Simulation summary

According to r²SCAN+rVV10 shifted to the HSE06 gap, Ca2InGaSe5 [#36] has a refractive index in the long-wavelength limit of 2.66, a high-frequency dielectric constant ε∞ of 7.06, a refractive index n (λ = 589 nm) of 2.95, a long-wavelength birefringence of 0.126, a Δn at 589 nm of 0.228 and an energy at which direct absorption first reaches 1 per micrometre of 2.28 eV.

According to HSE06, Cu2ZrSb2O4Se2 [I4/mmm] has a computed bandgap energy of 0.5 eV.

According to r²SCAN, ZrPdPt4 [C2/m] has a Bader partial charge averaged over Zr sites of 1.92 e, a Bader partial charge averaged over Pd sites of -0.06 e and a Bader partial charge averaged over Pt sites of -0.46 e.

At the r²SCAN level, Pt2PdIn [I-4m2] shows a magnitude of e²qQ/h at the In site of 17.5 MHz and a maximum indium nuclear quadrupole resonance (NQR) frequency of 2.92 MHz.